Al(C2H5)(EtCp) adsorbed on Al/Co-terminated CoAl(110) | rev-vdW-DF2 (remark: this method missed its lab check; the program warned about an electronic state) | formation energy with Al(s), CH4(g) and H2(g) as reference states 5.31 eV
Ge–H bond scission by HF2⁻(aq) in the Ge(GeH3)F2-H cluster model of germanium, 3 additional explicit water molecules, 1 M etchant, associative mechanism | ωB97M-V/SMD//B3LYP-D4 (remark: this method missed its lab check; ωB97M-V's barriers for Ge and SiGe are far above those from measured etch rates) | gas-phase ΔEel part of the activation Gibbs energy at 25 °C 6.0 kJ mol⁻¹ | contribution of implicit solvation to the free energy of activation at 25 °C 41.9 kJ mol⁻¹ | zero-point correction to the Gibbs free energy barrier at 25 °C 3.7 kJ mol⁻¹ | ΔH‡_thermal (25 °C, excl. ZPE) -0.9 kJ mol⁻¹ | -TΔS term in the Gibbs free energy barrier at 25 °C 57.7 kJ mol⁻¹